- monoclinic Cs₆GaSb₃ (P2₁/m): r2SCAN meta-GGA formation energy -0.60 eV per atom